Computed values

| compound | symmetry | functional | electronic density of states at the Fermi level N(E_F) [per eV per atom] |
|---|---|---|---|
| La2Pt6P | C2/m | r2SCAN | 0.32 |
| rock-salt LaP | Fm-3m | r2SCAN+rVV10 | 0.016 |
| LaScPt2 | Amm2 | r2SCAN | 0.63 |
| CaIrZn | Imma | r2SCAN | 0.62 |